Computed values

formula	space group	method	remark	Ag₂As₂S₃Te₃–Ag₂As₂S₃Se₃ mixing energy (Cm endmembers as reference) [meV atom⁻¹]
Ag₂As₂S₃TeSe₂	Cm	PET-OMat-S (machine-learned potential)	doubtful: the cell and its end members may not have kept one structure	-1.094